Simulation summary

According to r2SCAN+SOC, a (11-20)-oriented surface of MoN2 (space group P-6m2, no. 187) (11.5 Å thick layer) has a work function of 3.2 eV. At the HSE03 level, a (110)-oriented surface of AsLa2Te (space group P4/mmm, no. 123) (15.6 Å thick layer) shows a work function of 2.8 eV.